Calculated properties

Calculations on MoCl5 adsorbed on a full inhibitor layer of acetic acid (bound by AcOH → C2H3O2* + ½ H2; 5.6 per nm²) on clean TiN(100) (1.78 nm² cell) with r2SCAN+rVV10 (remark: the adsorbed precursor is ionized, so this holds only at about one per cell) yield a shortest distance from the molecule's Cl to an inhibitor's H of 2.58 Å, a height of the precursor's Mo above the undisturbed layer's top heavy atom of 2.4 Å and a net Bader charge of the adsorbed molecule of -0.87 e.